First-principles data

Au3Ga2Al (space group Pmmn), (001) surface, 5.2 Å film / r²SCAN (remark: doubtful) / work function Φ 4.49 eV
tetragonal FeTi2(101) (space group I4/mmm), slab thickness = 8.4 Å / PBEsol / calculated band gap 0.00 eV
HfTiS4 (space group P21) / HSE06 / a-axis lattice constant 5.943 Å / cell length b 6.165 Å / cell parameter along the c axis 6.210 Å / volumetric mass density 5.240 g/cm^3 / mean nearest-neighbour (NN) spacing 2.434 Å / lattice angle β of the conventional cell 98.97 deg
hexagonal InZnSc (space group P-62m) / MS1 (remark: doubtful: it includes the strain energy of another functional's geometry) / E_f -0.42 eV per atom
tetragonal Ag8Ge(100) (space group I4/mmm), slab thickness = 8.6 Å / PBEsol / work function Φ 4.39 eV
trigonal Cu2CaS2(11-20) (space group P-3m1), slab thickness = 11.5 Å / HSE06 / calculated band gap 2.26 eV
monoclinic Pd3RuSi3Ge (space group Pm) / revTPSS (remark: doubtful: it includes the strain energy of another functional's geometry) / enthalpy of mixing ΔH_mix from the Pm end members RuPd3Ge4 and RuPd3Si4 14.96 meV atom⁻¹
trigonal Os2SrO6(10-11) (space group P-31m), slab thickness = 10.2 Å / PBEsol / work function Φ 4.27 eV
In2PSb (space group I-42d) / PBEsol / volume 29.6 A^3/atom
tetragonal CuPt6Fe (space group P4/mmm), ruthenium substitutional on iron, 1 of 4 replaced / r²SCAN / substitution energy 1.26 eV
trigonal Co7Rh4Ru3 (space group P3m1), manganese substitutional on cobalt (site 1 of 7), with 4.76% manganese / GAM / electronic density of states near the Fermi level (within about 0.4 eV) 1.174 states/eV per atom / spin polarization around the Fermi energy -23.75 % / net spin magnetization integrated over the cell 40.96 μ_B / maximum spin magnetic moment on a single atom 3.372 μ_B
tetragonal CrTiHf2N4(100) (space group I-4m2), slab thickness = 8.8 Å / HSE03 / magnetic moment 0.43 μB/atom
hexagonal HgCaO2(11-20) (space group P63/mmc), slab thickness = 3.6 Å / HSE06 / calculated direct band gap 4.506 eV
tetragonal RhIrCs4Br10 (space group I4/mmm) / r²SCAN (remark: doubtful: it includes the strain energy of another functional's geometry) / E_f -1.35 eV per atom
stibnite Sb2S3 (space group Pnma) / BEEF-vdW / calculated largest energy gap near the Fermi level 1.393 eV / calculated HOMO-LUMO gap 1.393 eV [experimental value: band gap 1.7 eV (antimonite)]
monoclinic Ni6Co3Cu5 (space group Cm) / PBEsol / electronic density of states near the Fermi level (within about 0.4 eV) 1.112 states/eV per atom / spin polarization around the Fermi energy -53.70 % / maximum spin magnetic moment on a single atom 1.654 μ_B
orthorhombic CaCs2ClI3 (space group Immm) / SG4 / conduction-band effective mass 0.34 m_0
In2PdLa3Mg3, film, in (10-10) orientation,, approximately 13 Å thick, indexed in the ordered unit cell, with Ga on the outermost In sites / r²SCAN / work function Φ 2.83 eV
rhombohedral SnCd4S4Se (space group R3m) / PBEsol / electronic density of states near the Fermi level (within about 0.2 eV) 0.115 states/eV per atom / G_VRH 31.68 GPa / VRH-averaged elastic modulus E 83.48 GPa / elastic stiffness c11 116.4 GPa / elastic stiffness c12 55.46 GPa / elastic stiffness c13 57.33 GPa
tetragonal Ag3PdSc4(110) (space group P4/mmm), slab thickness = 11.8 Å / HSE03 / calculated band gap 0.00 eV
RbVCl6 (space group C2/m) / r²SCAN / minimum nearest-neighbour distance 2.232 Å
rhombohedral AlPdSrBa(11-20) (space group R3m), slab thickness = 4.4 Å / r²SCAN / work function Φ 2.46 eV
orthorhombic Cu4AgNi3 (space group Pmm2) / r²SCAN / E_f 0.12 eV per atom
orthorhombic LiS (space group Fmmm) / PBEsol / conduction-band effective mass 0.56 m_0
VFeSb (space group P63/mmc) / r²SCAN / electronic density of states near the Fermi level (within about 0.2 eV) 1.210 states/eV per atom / spin polarization around the Fermi energy 11.06 %
monoclinic Hf2N2O(010) (space group P21/m), slab thickness = 6.8 Å / HISS (remark: doubtful: it includes the strain energy of another functional's geometry) / surface energy 1.73 J/m^2
CaRuFeP2 (space group I-4m2), Te substituting for P, 1 in 10 / HSE06 / substitution energy 2.03 eV
rhombohedral Ge6SiC(11-20) (space group R3m), slab thickness = 9.5 Å / r²SCAN+SOC / ionization potential (IP) 4.75 eV
tetragonal AuSrP (space group I-4m2) / TASK / electronic density of states near the Fermi level (within about 0.2 eV) 0.058 states/eV per atom
tetragonal Ga2ScY2 (space group P4/mbm), indium substitutional on gallium, 1 of 12 replaced / BEEF-vdW / electronic density of states near the Fermi level (within about 0.4 eV) 1.069 states/eV per atom
tetragonal BiUTe (space group P4/nmm), neutral hydrogen interstitial, cell size N_atoms = 24 / HSE06 / net spin magnetization integrated over the cell 21.8 μ_B / maximum spin magnetic moment on a single atom 2.720 μ_B
tetragonal IrRuLaB2(100) (space group I-4m2), slab thickness = 3.9 Å / LDA (remark: doubtful: it includes the strain energy of another functional's geometry) / surface energy 2.22 J/m^2